{"formula": "bare Cu(111)", "case": "inhibitor layer of methoxytrimethylsilane (bound by SiMe3(OMe) → SiC4H11O* + ½ H2), 1.48 nm² cell", "xc": "r2SCAN+rVV10", "remark": "this method missed its lab check on layers' densities and losses; the full layer is bonded otherwise than a lone molecule; the full layer is unfavourable at 200 °C and 100 Pa; this layer may not form", "saturation density of molecules, until sites are exhausted or further molecules bind over 0.5 eV more weakly than the first [molecules per nm²]": 2.7}
{"formula": "amorphous HfO2 with 6.7 OH per nm²", "case": "inhibitor layer of trichloro(propyl)silane (bound by Si(nPr)Cl3 + H* → SiC3H7Cl2* + HCl), 1.19 nm² cell", "xc": "ωB97M-V//r2SCAN+rVV10", "remark": "r2SCAN+rVV10 missed its lab check on layers' densities and losses; one patch of a glass that a learned potential made", "saturation density of molecules, until sites are exhausted or further molecules bind over 0.8 eV more weakly than the first [molecules per nm²]": 2.5}
{"formula": "methylated amorphous SiO2 (a model of SiOCH), with 2.8 Si-CH3 and 1.4 OH per nm²", "case": "inhibitor layer of (dimethylamino)dimethyl(3,3,3-trifluoropropyl)silane (bound by SiMe2(C2H4CF3)(NMe2) + H* → SiC5H10F3* + C2H7N), 1.45 nm² cell", "xc": "rev-vdW-DF2//r2SCAN+rVV10", "remark": "r2SCAN+rVV10 missed its lab check on layers' densities and losses; another form might fill its gaps; one patch of a glass that a learned potential made; the slab may have a lower form", "saturation density of molecules, until sites are exhausted or further molecules bind over 0.5 eV more weakly than the first [molecules per nm²]": 0.7}
{"formula": "amorphous Al2O3 with 7.2 OH per nm²", "case": "inhibitor layer of FC6H4NH2 (bound by FC6H4NH2 + OH* → C6H5NF* + H2O), 1.11 nm² cell", "xc": "r2SCAN+rVV10", "remark": "this method missed its lab check on layers' densities and losses; one patch of a glass that a learned potential made; the full layer is unfavourable at 200 °C and 100 Pa; the slab has a lower form", "saturation density of molecules, until sites are exhausted or further molecules bind over 0.5 eV more weakly than the first [molecules per nm²]": 3.6}
{"formula": "amorphous Si₃N₄ surface with 4.3 NH₂ nm⁻² and 4.3 NH nm⁻²", "case": "inhibitor layer of methanethiol (bound by MeSH + NH2* → CH3S* + NH3), in-plane cell area 1.16 nm²", "xc": "ωB97M-V//r2SCAN+rVV10", "remark": "r2SCAN+rVV10 missed its lab check on layers' densities and losses; one patch of a glass that a learned potential made; the slab has a lower form; this layer may not form", "saturation density of molecules, until sites are exhausted or further molecules bind over 0.5 eV more weakly than the first [molecules per nm²]": 3.4}
{"formula": "bare (110) face of molybdenum", "case": "inhibitor layer of methanethiol (bound by MeSH → CH3S* + ½ H2), in-plane cell area 1.54 nm²", "xc": "optB88-vdW//r2SCAN+rVV10", "remark": "r2SCAN+rVV10 missed its lab check on layers' densities and losses; its electronic state is in doubt", "saturation density of molecules, until sites are exhausted or further molecules bind over 2.0 eV more weakly than the first [molecules per nm²]": 7.8}
{"formula": "bare (110) face of tungsten", "case": "inhibitor layer of aniline (bound by aniline → C6H6N* + ½ H2), in-plane cell area 1.48 nm²", "xc": "optB88-vdW//r2SCAN+rVV10", "remark": "r2SCAN+rVV10 missed its lab check on layers' densities and losses; the full layer's count is a toss-up", "saturation density of molecules, until sites are exhausted or further molecules bind over 2.0 eV more weakly than the first [molecules per nm²]": 2.7}
{"formula": "TiN(100) (clean surface)", "case": "inhibitor layer of CF3COOH (bound by CF3COOH → C2O2F3* + ½ H2), in-plane cell area 1.78 nm²", "xc": "RPBE//r2SCAN+rVV10", "remark": "r2SCAN+rVV10 missed its lab check on layers' densities and losses", "saturation density of molecules, until sites are exhausted or further molecules bind over 2.0 eV more weakly than the first [molecules per nm²]": 5.6}
{"formula": "bare (0001) face of ruthenium", "case": "inhibitor layer of benzaldehyde (bound by benzaldehyde → C7H5O* + ½ H2), in-plane cell area 1.57 nm²", "xc": "RPBE//r2SCAN+rVV10", "remark": "r2SCAN+rVV10 missed its lab check on layers' densities and losses", "saturation density of molecules, until sites are exhausted or further molecules bind over 2.0 eV more weakly than the first [molecules per nm²]": 3.2}